DFT results

r2SCAN gives a Ga atom (bonded to 4 O; 2.59 Å from the defect) at interstitial H (charge -1; as H on metal; nearest metals Ga at 1.6 Å, Ga at 2.2 Å, Ga at 2.6 Å, In at 2.8 Å and Ga at 3.1 Å) in amorphous In-Ga oxide (In:Ga = 1:2) (remark: not checked against measurements; a learned potential made the glass; usually not the lowest form at this charge; without the cell's charged background, about 0.2 eV higher per unit of positive charge; with the core hole its sign may differ) a Ga 1s BE shift (initial state only) vs. mean Ga BE of the defect-free film of 0.20 eV and a ΔEB(Ga 1s, initial state) with respect to the same site in the defect-free cell of 0.04 eV.
r2SCAN predicts that a Ga atom (bonded to 5 O; to 6 O without the defect; 2.85 Å from the defect) at an O vacancy holding two H (charge +2; as one H on metal and a hydroxyl; the missing O was bonded to 1 In and 2 Ga; nearest metals Ga at 1.8 Å, Ga at 1.9 Å, In at 2.3 Å, Ga at 3.1 Å and Ga at 3.3 Å) in amorphous In-Ga oxide (In:Ga = 1:5) (remark: not checked against measurements; a learned potential made the glass; without the cell's charged background, about 0.2 eV higher per unit of positive charge; with the core hole its sign may differ) has a Ga 1s BE shift (initial state only) vs. mean Ga BE of the defect-free film of 0.05 eV and a ΔEB(Ga 1s, initial state) with respect to the same site in the defect-free cell of 0.32 eV.
r2SCAN gives a Ga atom (bonded to 4 O; 2.43 Å from the defect) at interstitial H (charge +1; as a hydroxyl; nearest metals Ga at 2.4 Å, Ga at 2.5 Å, Ga at 2.9 Å, Ga at 3.0 Å and Ga at 3.0 Å) in amorphous GaZnO_x (Ga/Zn = 5/1) (remark: not checked against measurements; a learned potential made the glass; without the cell's charged background, about 0.2 eV higher per unit of positive charge; with the core hole its sign may differ) a Ga 1s BE shift (initial state only) vs. mean Ga BE of the defect-free film of 0.05 eV and a ΔEB(Ga 1s, initial state) with respect to the same site in the defect-free cell of 0.33 eV.
r2SCAN gives a Ga atom (bonded to 4 O; 2.49 Å from the defect) at interstitial H (charge -1; as a hydroxyl; nearest metals Zn at 2.3 Å, Ga at 2.4 Å, Ga at 2.5 Å, Zn at 2.6 Å and Ga at 3.3 Å) in amorphous GaZnO_x (Ga/Zn = 2/1) (remark: not checked against measurements; a learned potential made the glass; it may ionize in a larger cell; metals trap two of the electrons; without the cell's charged background, about 0.2 eV higher per unit of positive charge; with the core hole its sign may differ) a Ga 1s BE shift (initial state only) vs. mean Ga BE of the defect-free film of -0.04 eV and a ΔEB(Ga 1s, initial state) with respect to the same site in the defect-free cell of 0.15 eV.